First-principles data

Ti6NbAl5 (#65), +2.4% biaxial strain parallel to (010), zero out-of-plane strain
functional: r²SCAN
energy difference ΔE with respect to the unstrained lattice: 16.60 meV/atom
direction-averaged in-plane stress σip (positive for tension): 6.393 GPa

YAu2GaAl (#129), (001) biaxial strain, ε = +1.6%
functional: PBEsol
remark: doubtful
energy difference ΔE with respect to the unstrained lattice: 3.000 meV/atom